Simulation summary

Formula; Case; Functional; Remark; E_vac − E_VBM [eV]
GeAsSe; ultrathin sheet, under an in-plane biaxial strain of +3%; HSE06+D3(BJ); -; 6.25
Al2SeS; sheet; DFT (LDA); -; 6.21
ReVS4; ultrathin sheet; DFT-r2SCAN; -; 5.78
Bi2Br3I3; sheet, +2.4% uniaxial strain in its plane, at right angles to a shortest lattice vector; PW91; doubtful; 6.82
W2S3Se; sheet, +2% uniaxial strain along a shortest lattice vector; DFT-r2SCAN; doubtful; 5.53
cadmium diiodide (CdI2); ultrathin sheet; PBE+D3; -; 6.42
ordered MoS0.5Se1.5; ultrathin sheet, uniaxial strain of +2% in the sheet plane, transverse to the shortest primitive vector, no Poisson relaxation; DFT-r2SCAN; doubtful; 5.52
GeSb2Se4; ultrathin sheet; DFT-PBE; doubtful; 5.64